Calculated properties

PbSiGe2 [P3m1] / DFT-LDA / electronic DOS g(EF): 0.149 states/eV per atom
AgSe [C2/c], (010) surface, 8.2 Å film / GGA-PBE / electronic DOS g(EF): 0.660 states/eV per atom
RuAg2 [Fm-3m], (111) surface, 14.4 Å film / GGA-PBEsol / electronic DOS g(EF): 0.843 states/eV per atom / DOS spin polarization near EF: -62.29 % / largest on-site spin moment: 1.774 μB
α-MoSi2, (110)-oriented surface, 13.5 Å slab / GGA-PBEsol / electronic DOS g(EF): 0.316 states/eV per atom
K4Cs [C2/m], (010)-oriented surface, 14.7 Å slab / optB86b-vdW (remark: doubtful) / electronic DOS g(EF): 0.794 states/eV per atom
La3PTe2 [I4/mmm], (110)-oriented surface, 12.7 Å slab / r2SCAN meta-GGA (remark: doubtful) / electronic DOS g(EF): 0.352 states/eV per atom
NiRuGe2 [P21] / r2SCAN+rVV10 / electronic DOS g(EF): 0.126 states/eV per atom
TiHfGe2 [P21/m] / revPBE / electronic DOS g(EF): 0.201 states/eV per atom
PdAg2 [Immm], (001) surface, 8.6 Å film / revPBE / electronic DOS g(EF): 0.274 states/eV per atom
MoWTe4 [Pmn21], atomically thin sheet, 4L / DFT-LDA / electronic DOS g(EF): 0.238 states/eV per atom
NbScC2 [R-3m], (11-20)-oriented surface, 8.0 Å slab / GGA-PBE (remark: doubtful) / electronic DOS g(EF): 0.388 states/eV per atom
β-tin-type InSb, (100)-oriented surface, 9.0 Å slab / r2SCAN meta-GGA (remark: doubtful) / electronic DOS g(EF): 0.369 states/eV per atom
AlCu4 [R-3m], (10-11)-oriented surface, 9.2 Å slab / GGA-PBE (remark: doubtful) / electronic DOS g(EF): 0.366 states/eV per atom
NiPtGeSi [Pmc21], (010)-oriented surface, 11.9 Å slab / GGA-PBE / electronic DOS g(EF): 0.508 states/eV per atom
Ge3C [R3m], (11-20)-oriented surface, 7.3 Å slab / GGA-PBEsol / electronic DOS g(EF): 0.145 states/eV per atom
TiTaSi2, (010) slab, ca. 10 Å thick, in the ordered crystal's own setting, outermost Ta sites occupied by V / r2SCAN meta-GGA / electronic DOS g(EF): 0.333 states/eV per atom / DOS spin polarization near EF: -10.85 % / largest on-site spin moment: 1.976 μB